DFT results

| crystal | case | theory | remark | result |
|---|---|---|---|---|
| MoCl5 adsorbed on Mo(321) precovered with 10.8 H per nm² | 1.11 nm² cell | r²SCAN+rVV10//rev-vdW-DF2 | the same calculation in rev-vdW-DF2 missed its lab check on clean surfaces; the layer rearranges into a higher form than its reference, and a lower one may exist; it may split as it lands; an adsorbed state may be short-lived | change in adsorption energy from the clean surface (positive if weaker) 2.20 eV |
| gas-phase DEA reaction CH₂I₂ + e⁻ → CH₂I + I⁻ | - | B2GP-PLYP-D3(BJ)//ωB97X-D3(BJ) | not checked against measurements | thermochemical threshold energy at 0 K -0.79 eV |